formula, symmetry, method, calculated least direct gap [eV]
potassium barium sulfide K₆BaS₄, P4₂/nmc, r2SCAN, 2.70